formula & space group & system & functional & remark & result \\
\hline
BrCl3CuGa & P1, no. 1 & - & PBEsol+D3(BJ) & - & calculated band gap 1.98 eV \\
Ca2HfTiO6 & I4/m & - & HSE06 & - & ΔE_f -3.40 eV per atom \\
Ca2O6ScTa & P4/mmm, no. 123 & lattice parameters set to Sr2ScTaO6 values & PBEsol & - & calculated E_g^dir 2.018 eV \\
Sb2SnSr2 & Immm, no. 71 & - & PET-OMAD-S (machine-learned potential) & without LO-TO splitting & highest phonon wavenumber at q = 0 (without LO–TO splitting) 151 cm-1 \\
Ag6In2Ni3 & C2/m, no. 12 & - & MACE-MPA-0 (machine-learned potential) & - & lowest optical phonon frequency at Γ (imaginary shown as negative) 43.03 cm-1 \\
FeGa5 & I4/mcm, no. 140 & - & PET-OMat-S (machine-learned potential) & - & ΔE_f -0.10 eV per atom \\
hexagonal B2Nb & - & +3% shear deformation between [11-20] and [0001] & r2SCAN & - & mean density of states in a window of roughly ±0.2 eV centred on E_F 0.336 states/eV per atom; average Fermi velocity 8.393 10⁵ m/s; E_strain 6.005 meV per atom; shear component of the stress tensor 6.886 GPa \\
CrO6Pb2W & Fm-3m, no. 225 & -1.6% strain applied along the [110] axis & r2SCAN & - & mean density of states in a window of roughly ±0.2 eV centred on E_F 0.216 states/eV per atom; degree of spin polarisation around E_F -99.92 %; largest atomic spin magnetic moment 2.574 μB; E_strain 2.159 meV per atom; uniaxial stress (+ tensile, − compressive) -3.360 GPa \\
AlAs4BGa6N4 & P1, no. 1 & biaxially strained by +1.5% in the (001) plane & r2SCAN & - & maximum first-shell Al–neighbour separation r_max 1.864 Å; out-of-plane strain normal to (001) -0.936 % \\
GaAl6P4As3 & R3m & - & PET-MAD-S 1.6 (machine-learned potential) & without LO-TO splitting & highest phonon wavenumber at q = 0 (without LO–TO splitting) 465 cm-1 \\
NbPdS6Ta & Cm, no. 8 & - & HSE06 & doubtful: it includes the strain energy of another functional's geometry & ΔE_f -0.96 eV per atom \\
TiPtAg2 & P21/m & on the lattice of TiPtCo2 & HSE12s & - & mean density of states in a window of roughly ±0.2 eV centred on E_F 0.438 states/eV per atom \\
C12H4I4Se2S4 & P-1, no. 2 & at 4 GPa & ωB97X & - & calculated band gap 3.65 eV \\
Sc6Te2Zn & P-62m, no. 189 & - & r2SCAN & - & ΔE_f -0.72 eV per atom \\
YLu2TaO7 & Cmcm & +2.25% biaxial strain in the (001) plane, other dimensions held & HSE06 & - & avg. NN distance r_NN 2.097 Å; shortest Y nearest-neighbour distance 2.310 Å; maximum first-shell Y–neighbour separation r_max 2.669 Å \\
Mg3O8V2 & Cmce, no. 64 & - & PBEsol & - & cell volume per atom 11.0 Å3/atom \\